First-principles data

## CuZrHf (I4mm)
DFT (PBEsol) results
Θ_D (elastic): 295.3 K

## LaSbO4 (Cmc21)
SevenNet-0 (machine-learned potential) results
Θ_D (elastic): 423.5 K

## ordered Ba0.5Sr0.5HfO3 (Amm2)
MACE-MPA-0 (machine-learned potential) results
Θ_D (elastic): 464.4 K

## B2 WTa
PET-MAD-S 1.6 (machine-learned potential) results
Θ_D (elastic): 234.2 K

## Ga2InScO6 (R3)
r2SCAN meta-GGA results
Θ_D (elastic): 552.4 K

## In8CuCoPd2 (P422)
PET-OMat-S (machine-learned potential) results
Θ_D (elastic): 174.8 K

## HfWN2 (P-6m2)
DFT (PBE) results
Θ_D (elastic): 480.8 K

## Ag3In2BiO6 (C2/m)
SevenNet-0 (machine-learned potential) results
Θ_D (elastic): 219.7 K

## ordered AlAs0.5P0.5 (P4/mmm)
GFN1-xTB (tight binding) results
Θ_D (elastic): 413.6 K

## Al2Ga2P3As (Amm2)
GFN1-xTB (tight binding) results
Θ_D (elastic): 373.2 K

## NiCu3 (Pm-3m)
DFT (PBEsol) results
Θ_D (elastic): 383.0 K

## ordered CsI0.75Br0.25 (Pm-3m)
PET-OMat-S (machine-learned potential) results
Θ_D (elastic): 92.59 K

## V3Nb2TaN6 (P-6)
PET-MAD-S 1.6 (machine-learned potential) results
Θ_D (elastic): 732.2 K

## ordered In0.2Ga0.8P0.2Sb0.8 (Cm)
SevenNet-0 (machine-learned potential) results
Θ_D (elastic): 195.1 K

## ordered K0.5Rb0.5MnF3 (Fm-3m)
DFT (PBE) results
remark: not the ground state; doubtful
Θ_D (elastic): 360.8 K

## Zn3SeTe2 (P3m1)
DFT (PBEsol) results
Θ_D (elastic): 236.1 K